rock-salt TiN (Fm-3m) / AM05 / bulk modulus B0 298 GPa [experiment: bulk modulus 318 GPa (rock-salt)]
GeSi11 (P3m1) / PBEsol / bulk modulus B0 92 GPa
Ta2S5 (I4/mmm) / PBE / average volume per atom 34 Å³ per atom
Ge9Si (I-4m2) / GFN1-xTB (tight binding) / lowest zone-centre optic mode frequency (negative when imaginary) 50.04 cm^-1